First-principles data

Within GGA-PBEsol, ZrVNb₂N₄ (space group Pmm2, orthorhombic) is found to have a K0 of 312 GPa.
LiSr₂AsO (space group P4/mmm, tetragonal) was studied in LDA, where its ΔHf equals -1.82 eV atom⁻¹.